BaIn2O4 (Fd-3m) | MACE-MPA-0 (machine-learned potential) | shear modulus (VRH average): 26.46 GPa | Young's modulus (Voigt–Reuss–Hill average): 72.93 GPa | elastic constant C11: 117.0 GPa | elastic constant C12: 91.00 GPa | elastic constant C44: 42.38 GPa | Hill-averaged Poisson ratio: 0.378
AgNiO2, (100) film, about 10 Å thick (on the ordered crystal's own axes) | r2SCAN (remark: doubtful) | ionization potential (IP): 5.4 eV
Hf2CSb (R-3m), B substituting for C, 1 in 7 | r2SCAN+SOC | mean density of states in a window of roughly ±0.4 eV centred on EF: 0.510 states/eV per atom
FePdSb4 (P21/c), (010) surface, 6.4 Å film | r2SCAN+rVV10 (remark: doubtful: the cells may differ in a second way, such as a distortion that only some of them made, so their differences needn't come from the stated change) | mean density of states in a window of roughly ±0.2 eV centred on EF: 0.412 states/eV per atom
Pb3S2Se (P21/m), (010) facet, 8.4 Å thick | PET-MAD-S 1.6 (machine-learned potential) | γ_surf: 0.3 J/m²
ZrSn4S10, P_S (site 2 of 5) in a sheet, substitution level 1/20 | PBEsol (remark: doubtful) | substitution energy: 2.3 eV
AlSeO4F (P-1) | DD-r2SCANH | calculated max. energy gap near EF: 8.511 eV | calculated ε(lowest unoccupied) − ε(highest occupied): 8.511 eV
CsMgBi (P4/nmm), (100) facet, 12.5 Å thick | PBEsol | ionization potential (IP): 3.2 eV
Ti8ZnSb2 (P-1), neutral Va_Ti (site 3 of 4), 33-atom cell, μi = μi(pure element) | HSE06 (remark: doubtful: it includes the strain energy of another functional's geometry) | formation energy E_f: 1.8 eV
Ir2CuAl4 (R-3m), neutral Va_Cu, 49-site supercell | HSE12 | mean density of states in a window of roughly ±0.4 eV centred on EF: 0.204 states/eV per atom
Ta2NbWC2 (P3m1) | r2SCAN | mean density of states in a window of roughly ±0.2 eV centred on EF: 0.310 states/eV per atom
Ni7Al (Fm-3m) | LDA | mean density of states in a window of roughly ±0.4 eV centred on EF: 1.385 states/eV per atom | spin polarisation near the Fermi level: -29.92 % | largest atomic spin magnetic moment: 0.384 Bohr magnetons
Na2NiPbO4 (P2/m), F substituting for O (next to 3 Na, 2 Ni and 1 Pb), 12.5% F | mBJ (remark: doubtful: the moment doesn't fit the electron count, so bands are partly filled on this k-mesh) | total spin magnetic moment of the cell: 3.952 Bohr magnetons | largest atomic spin magnetic moment: 1.804 Bohr magnetons
Sc4BBr3Cl2 (C2/m), (010) facet, 5.4 Å thick | PBEsol | mean density of states in a window of roughly ±0.2 eV centred on EF: 0.714 states/eV per atom
Co2NiPd5 (P2/m) | PBEsol | average distance between Ni and its 12 nearest neighbours: 2.681 Å | average distance between Pd and its 12 nearest neighbours: 2.661 Å
Ag2HgSiOSe3 (Cm) | SevenNet-0 (machine-learned potential) | Γ-point frequency of the computational cell's topmost phonon branch: 895.8 cm⁻¹